First-principles data

compound; symmetry; system; functional; remark; result
Zr6CO2(0001) surface; P-31m; -; r2SCAN meta-GGA; -; surface energy 1.60 J/m²
CuGeAsSe; Pmn21; neutral Cu-site vacancy (V(Cu)), Cu-rich; r2SCAN meta-GGA; -; formation energy 0.35 eV
Ag32Zr8OSe31; Cm; -; HSEsol; -; volume 25.1 Å³ per atom
Pd2Se; Pnma; -; r2SCAN meta-GGA; -; "shear modulus 16 GPa; Young's modulus 46 GPa"
Ag2CdGeTe2Se2; C2; -; r2SCAN meta-GGA; -; volume 29.3 Å³ per atom
wolframite-type ScTaO4; -; -; r2SCAN meta-GGA; -; electronic permittivity by r2SCAN 4.67
Sc2Ni3Si; P63/mmc; -; r2SCAN meta-GGA; -; "elongation of the equilibrium shape 1; flatness of the equilibrium shape 1.1; share of the equilibrium shape on its main form of face 39 %; mean surface energy of the equilibrium shape 1.955 J/m²; formation energy of a 5 nm particle -0.529 eV per atom; sphericity of the equilibrium shape 0.97"
Tl2HfSe3; P21/m; neutral Se-site vacancy (V(Se)); r²SCAN+rVV10; -; change of the net moment by a vacancy 0.00 μB
Sr4NiZn3; Pmm2; -; GGA-PBEsol; -; "shear modulus 13 GPa; Young's modulus 34 GPa"
WMn16Rh15Si16; Cm; -; r2SCAN meta-GGA; -; volume 13.9 Å³ per atom
BiScO4; P2/c; -; HSE06 hybrid DFT; -; volume 12.5 Å³ per atom
ordered In0.5Al0.5N; Pna21; -; r²SCAN+rVV10; -; bulk modulus 177 GPa
Sc4CP2; Pbam; -; r2SCAN meta-GGA; -; "surface energy of the lowest termination of the easiest face 1.08 J/m²; work function of the lowest termination of the easiest face 3.42 eV"
Ge2Te3; P-31c; -; r²SCAN+rVV10; -; volume 33.6 Å³ per atom
Ir3Se8; R-3; -; RPBE; −2.99 eV on another face; adsorption energy of OH less that of OOH by RPBE -3.225 eV
Bi2MgSnO6; R3; -; G₀W₀@r²SCAN (with r²SCAN's spin-orbit coupling added); -; "calculated least direct gap by G0W0 with spin-orbit coupling 4.40 eV; calculated excess of the least direct gap over the band gap by G0W0 with spin-orbit coupling 0.27 eV"
NaLaSe2; R-3m; -; r²SCAN+rVV10; -; "density 4.74 g/cm³; energy above competing phases -46 meV/atom; cohesive energy 4.70 eV/atom"
Ti4MoCo(100) surface; Cmmm; -; r2SCAN meta-GGA; -; surface energy 2.04 J/m²
BaMn2O4; Pbcm; -; r²SCAN+rVV10; -; bulk modulus 96 GPa
Co21Ga2B6; Fm-3m; -; r2SCAN meta-GGA; -; "elongation of the equilibrium shape 1; flatness of the equilibrium shape 1; mean surface energy of the equilibrium shape 2.33 J/m²; formation energy of a 5 nm particle 0.064 eV per atom; sphericity of the equilibrium shape 0.96; share of the equilibrium shape on {100} 21 %"
YAl; Cmcm; -; GGA-PBEsol; -; volume 23.9 Å³ per atom
Tl2Cu2GeTe4; Fmm2; neutral Te-site vacancy (V(Te)), Te-rich; r2SCAN meta-GGA; -; formation energy 1.04 eV
BaTi6O13; P-1; interstitial Ag atom (Ag(i)); r2SCAN meta-GGA; -; "volume that one added Ag atom takes up -5.2 Å³; change of the cell's net moment with one Ag atom added 1 μB"
Zr7Re(P2O7)8; P-1; -; PBE0; -; volume 14.8 Å³ per atom
Sc3MgO(111) surface; Pm-3m; -; r2SCAN meta-GGA; -; surface energy 1.35 J/m²
Ca4Ni4Ge3(011) surface; Cmcm; spin-restricted; r2SCAN meta-GGA; -; surface energy 1.04 J/m²
SrNd2BeO5; Pna21; -; r2SCAN meta-GGA; 4f moments left out; magnetic moment 0.00 μB per atom
Ba3Sn2P4; P21/c; -; r2SCAN meta-GGA; -; "density 4.55 g/cm³; energy above competing phases -39 meV/atom; cohesive energy 3.86 eV/atom"
Sc2NiGa8; P4/mmm; (101) surface, no spin; r2SCAN meta-GGA; -; work function 4.09 eV
Nb2PdSn; Immm; -; r²SCAN+rVV10; -; formation energy -0.34 eV per atom
ordered Zr0.25Ti0.75N; Cmmm; -; r²SCAN+rVV10; -; bulk modulus 287 GPa
Hf3InN; Cmcm; -; r²SCAN+rVV10; -; "density 12.60 g/cm³; energy above competing phases -34 meV/atom; cohesive energy 6.51 eV/atom; states at Fermi level 0.41 per eV per atom"